First-principles data

Na substituting for Li in LiBaSb (space group P63/mmc) (1 in 8) was studied in MS1, where its substitutional energy equals 0.55 eV. A Cd-on-Mo substitution in Al2 C1 Mo3 (space group P4₁32) (1 in 12) was studied in SCAN (remark: doubtful: it includes the strain energy of another functional's geometry), where its substitutional energy equals 2.04 eV. A N-on-S substitution in Pd3 S2 Sn2 (space group I2₁3) (1 in 8) was studied in r2SCAN, where its substitutional energy equals 2.16 eV. Ga substituting for Ge (6-fold site) in Sn2Ge3STe4 (space group Cm) (1 in 9) was studied in PET-OMat-S (machine-learned potential), where its substitutional energy equals -0.31 eV. Within PET-OMat-S (machine-learned potential), a Bi-on-Sn substitution in Cu1 Pt1 Sn2 Zn3 (space group P6₃/mmc) (1 in 12) is found to have a substitutional energy of 0.62 eV. Within PET-OMAD-S (machine-learned potential), a S-on-As substitution in As1 Cu1 Zn1 (space group Cmc2₁) (1 in 8) is found to have a substitutional energy of -0.28 eV. A Sn-on-Ga substitution in Al2 Ga2 In1 P5 (space group I4̄m2) (1 in 6) was studied in PBEsol, where its substitutional energy equals 1.63 eV. A Sn-on-Mg substitution (8-fold site) in Ag3 Ga1 Mg4 (space group P4/mmm) (1 in 16) was studied in PET-OMAD-S (machine-learned potential), where its substitutional energy equals 0.39 eV. A Sn-on-Al substitution (site 1 of 3) in Al6 Fe1 (space group Cmcm) (1 in 24) was studied in HSE06, where its substitutional energy equals 1.18 eV. Within MACE-MPA-0 (machine-learned potential), a Si-on-Al substitution (next to 10 Al, 1 Mo and 1 Ta) in Al7 Co3 Mo1 Ta1 (space group P1) (1 in 21) is found to have a substitutional energy of 0.23 eV. A C-on-N substitution in N1 Pt1 Rh1 Sr2 (space group P4/mmm) (1 in 6) was studied in MACE-MPA-0 (machine-learned potential), where its substitutional energy equals 1.05 eV. Within r2SCAN, a S-on-I substitution (4-fold site) in monoclinic EuI₂ (1 in 16) is found to have a substitutional energy of 0.30 eV. A Ge-on-Al substitution (site 2 of 3) in Al10 Ba7 (space group R3̄m) (1 in 20) was studied in PBEsol, where its substitutional energy equals -0.70 eV. An Al-on-In substitution (site 1 of 3) in As1 In3 N1 Sb1 (space group Imm2) (1 in 15) was studied in r2SCAN+SOC (remark: doubtful: it includes the strain energy of another functional's geometry), where its substitutional energy equals -0.96 eV. Within MACE-MPA-0 (machine-learned potential), an As-on-Te substitution (site 2 of 4) in Pb3 Se1 Sn2 Te4 (space group Cm) (1 in 12) is found to have a substitutional energy of 1.08 eV. A Cd-on-Hf substitution in Hf2 S1 (space group P6₃/mmc) (1 in 16) was studied in HSE06, where its substitutional energy equals 1.36 eV. Within HSE06, a C-on-O substitution (site 1 of 2) in O6 Ta2 Zn1 (space group P4₂/mnm) (1 in 24) is found to have a substitutional energy of 8.57 eV. Ir substituting for Cu in chalcopyrite CuInS2 (space group I-42d) (1 in 8) was studied in OFR2 (remark: doubtful: it includes the strain energy of another functional's geometry), where its substitutional energy equals 2.80 eV. Within r2SCAN, a Hg-on-Al substitution (next to 3 Al and 5 Au) in Al5 Au5 Sr2 (space group Pmmm) (1 in 10) is found to have a substitutional energy of 0.64 eV. Within r2SCAN+D3(BJ)-ATM, a Cd-on-Zn substitution in tetragonal spinel ZnV₂O₄ (1 in 4) (remark: not the ground state) is found to have a substitutional energy of 1.02 eV. Ir substituting for Co in TiCoNiZn (space group I-4m2) (1 in 8) was studied in r2SCAN, where its substitutional energy equals -1.00 eV. A Na-on-Ca substitution in Al1 Ca1 F6 In1 (space group P312) (1 in 6) was studied in PBEsol, where its substitutional energy equals 4.30 eV. Within PBEsol, a Zr-on-Hf substitution (site 2 of 2) in C2 Ga1 Ge1 Hf4 (space group P6̄m2) (1 in 16) is found to have a substitutional energy of 0.01 eV. A Sn-on-Si substitution in CsCl-type FeSi (1 in 16) was studied in SG4, where its substitutional energy equals 3.00 eV.